Calculated properties

[MACE-MPA-0 (machine-learned potential)] Al2CaSiO6 (space group Cc), germanium at the aluminum position (Ge_Al) (4-fold site), 1 out of 8: substitution energy = 3.9 eV
[optB88-vdW] ordered Cd0.5Hg0.25Zn0.25Te (space group R3m), lithium at the mercury position (Li_Hg), 1 out of 4 (remark: doubtful: it includes the strain energy of another functional's geometry): substitution energy = -1.1 eV
[rVV10] In3Se4 (space group R-3m), palladium at the indium position (Pd_In) (3-fold site), 1 out of 12 (remark: doubtful): substitution energy = 0.8 eV
[LAK] Hf4Ru7Ge6 (space group Im-3m), Nb substituting for Hf, 1 in 8 (remark: doubtful: it includes the strain energy of another functional's geometry): substitution energy = 1.4 eV